a W vacancy near the interface of amorphous HfO2 on monolayer WS2, 3.1 Å into the monolayer WS2 from interface 2, at a site bonded to 6 S | HSE06+D3(BJ) (remark: one site in one model; includes a wider rearrangement of the stack; not converged with the cell's size; this method missed its lab check; includes rebonding) | vertical level above valence band of monolayer WS2 (charge +3 to +2): 0.37 eV | relaxation energy after the vertical transition (charge +3 to +2): 0.01 eV | vertical level above valence band of monolayer WS2 (charge +2 to +3): -0.33 eV | relaxation energy after the vertical transition (charge +2 to +3): 0.68 eV | mass-weighted displacement ΔQ between the charge states (+3/+2): 11.3 amu^½ Å